{"compound": "Al3PAs2", "space_group": "C2/m", "method": "r²SCAN+D3(BJ)", "density of states within about 0.4 eV of the Fermi level [states/eV per atom]": 0.294}
{"compound": "InAu(10-10) surface", "space_group": "P6_3/mmc", "system": "thickness t = 7.4 Å", "method": "r²SCAN+SOC", "work function [eV]": 4.01}
{"compound": "Pt3Ti2(001) surface", "space_group": "Cmcm", "system": "thickness t = 4.6 Å", "method": "MEAM (force field)", "remark": "doubtful: the cell's symmetry or starting geometry may have kept it from a lower structure", "surface energy [J/m²]": 2.33}
{"compound": "chalcopyrite ZnGeP2", "space_group": "I-42d", "system": "B replacing Ge (B_Ge), 1 of 8 replaced", "method": "PET-OMat-S (machine-learned potential)", "substitution energy [eV]": 0.55}
{"compound": "BaMgAu", "space_group": "P-6m2", "system": "K substituting for Ba, 1 in 8", "method": "r²SCAN", "substitution energy [eV]": 0.78}
{"compound": "Co6Zr2B", "space_group": "Fm-3m", "system": "neutral B vacancy (V_B), 36-atom host supercell, chemical potentials taken from the elemental phases", "method": "r²SCAN+rVV10", "remark": "doubtful: it includes the strain energy of another functional's geometry", "formation energy [eV]": 2.26}
{"compound": "Tl4Ca4S4Br3Cl", "space_group": "R3m", "method": "r²SCAN+rVV10", "hole mass (harmonic mean over directions) [m_e]": 0.596, "energy of mixing from CaTlSCl and CaTlSBr in the R3m structure [meV/atom]": 0.514}
{"compound": "SnSb3", "space_group": "Pmm2", "system": "Bi replacing Sb (Bi_Sb) (next to 2 Sb and 4 Sn), 1 of 24 replaced", "method": "r²SCAN+SOC", "remark": "doubtful: the cells may differ in a second way, such as a distortion that only some of them made, so their differences needn't come from the stated change", "density of states within about 0.4 eV of the Fermi level [states/eV per atom]": 0.442}